Simulation summary

Crystal  System  Functional  Remark  Core-level Zn 2p binding-energy shift (relative to its element's mean in the defect-free film) [eV]
low-density amorphous InGaZnO4 (5.24 g/cm³)  Zn atom (neighbours O at 1.93, 1.96 and 2.00 Å; H at 1.62 Å; nearest metal Ga at 2.95 Å; 1.62 Å from the defect) at an O vacancy holding one H (charge +1; as H on metal; the missing O was bonded to 1 Ga and 2 Zn; nearest metals Ga at 1.6 Å, Zn at 2.0 Å, Zn at 2.1 Å, Zn at 3.4 Å and Ga at 3.6 Å)  HSE06 ΔSCF on r²SCAN geometries  not checked against measurements; a learned potential made the glass; without the cell's charged background, about 0.2 eV higher per unit of positive charge  0.12